r²SCAN predicts that RhGaGe2 (Cmcm) has an unscreened Drude plasma energy of 3.62 eV, a minimum Drude plasma frequency over polarization directions of 2.47 eV, a lowest bulk plasmon energy of 17.92 eV, a solar-weighted absorptance of an optically thick sample of 44 %, a T_vis of a 10 nm film of 15 % and a width of the photon-energy range with hyperbolic dispersion of 0.01 eV.
r²SCAN predicts that dolomite-type MgCd(CO3)2 (R-3) has a DOS effective mass md* of the conduction band of 1.4 m0, a Nc at room temperature of 4e+19 per cm³, an energy separation between the two lowest conduction bands of 1.20 eV, an effective mass of holes of 3.7 m0, an effective hole mass for density of states calculations of 15 m0 and a VB effective density of states at room temperature of 1.4e+21 per cm³.
r²SCAN gives Sc2NbRu3 (Cmmm) a ρλ along the worst axis of 17.4 ×10⁻¹⁶ Ω m².
r²SCAN predicts that Y3ScNi8 (R3m) has a CIELAB lightness of 83, an a* of 2, a CIELAB yellow-blue coordinate b* of 6 and a C* (CIELAB color) of 6.